{"formula": "Ba2SrSn2O7", "sg": "I4/mmm, No. 139", "xc": "rigid-ion Morse (force field)", "remark": "without LO-TO splitting", "highest Γ-point phonon frequency [1/cm]": 722}
{"formula": "PdNi2Ag2In", "sg": "P3m1, No. 156", "case": "same cell size and shape as PdNi2Cu2In", "xc": "GGA-PBEsol", "reflectivity at 589 nm [%]": 56.81, "589 nm refractive index": 2.419, "extinction coefficient at 589 nm": 3.273, "193 nm refractive index": 1.621, "extinction coefficient at 193 nm": 1.538}
{"formula": "USbAsO6", "case": "sheet", "xc": "HSE", "remark": "doubtful", "E_vac − E_CBM [eV]": 3.1}
{"formula": "Cd2Zn2Se3Te", "sg": "P3m1, No. 156", "xc": "r²SCAN", "bulk elastic modulus [GPa]": 52}
{"formula": "CrSnO2", "sg": "P63/mmc, No. 194", "case": "↑↑↓↓ spin order", "xc": "HSE", "N(E) within ~0.4 eV of E_F [states/eV per atom]": 0.073, "largest on-site spin moment [Bohr magnetons]": 2.911, "E − E(FM start) [meV per Cr atom]": 0.219}
{"formula": "V2Se5", "sg": "P21/m", "xc": "r²SCAN+D3(BJ)", "crystal density [g/cm3]": 5.134, "average nearest-neighbor distance [Å]": 2.368, "unit-cell parameter a [Å]": 7.741, "lattice parameter b [Å]": 4.855, "c [Å]": 8.572, "lattice angle β of the conventional cell [°]": 94.16}
{"formula": "MoPd3", "sg": "R-3m, No. 166", "xc": "r²SCAN", "unit-cell parameter a [Å]": 2.767, "c [Å]": 27.10, "crystal density [g/cm3]": 11.51, "average nearest-neighbor distance [Å]": 2.734}
{"formula": "Al3NiS6", "sg": "R-3, No. 148", "case": "same cell size and shape as V3NiS6", "xc": "r²SCAN", "net magnetization [μB per atom]": 0.1}
{"formula": "delta′-NbN", "sg": "P63/mmc", "case": "at 1.5 GPa", "xc": "LDA (VWN)", "N(E) within ~0.2 eV of E_F [states/eV per atom]": 0.326, "⟨v_F⟩ [10⁵ m/s]": 4.217}
{"formula": "Ag5Co2S4Br", "sg": "Imm2", "xc": "DFT-LDA", "N(E) within ~0.4 eV of E_F [states/eV per atom]": 0.680, "largest on-site spin moment [Bohr magnetons]": 1.116}
{"formula": "In2BiSe", "sg": "R-3m, No. 166", "xc": "rMS-RPBEl", "volume per atom [Å^3/atom]": 28}
{"formula": "CaAl2ZrO6", "sg": "R32, No. 155", "xc": "r²SCAN", "m_h* (harmonic average over directions) [m0]": 1.012}
{"formula": "C4H6O2Te2", "sg": "P-1, No. 2", "xc": "TASK", "m_h* (harmonic average over directions) [m0]": 1.898}
{"formula": "Pt4NiHg", "sg": "P4/mmm, No. 123", "case": "same cell size and shape as Pt4NiZn", "xc": "GGA-PBEsol", "N(E) within ~0.2 eV of E_F [states/eV per atom]": 0.959, "spin polarisation in the vicinity of the Fermi level [%]": -5.71, "largest on-site spin moment [Bohr magnetons]": 0.589, "m_L (most magnetic element) [Bohr magnetons]": 0.005}
{"formula": "Ga3Al2PSb4", "sg": "R3m, No. 160", "xc": "GGA-PBEsol", "E_f [eV/atom]": -0.1}
{"formula": "In2Sn7", "sg": "P-31m, No. 162", "xc": "r²SCAN", "volume per atom [Å^3/atom]": 27}